Simulation summary

## BePt(0001) slab (P6₃/mmc, hexagonal)
PBE results
electron work function: 5.0 eV

## Re₄ZrCe(101̄0) slab (P3̄m1, trigonal)
PBE results
electron work function: 3.3 eV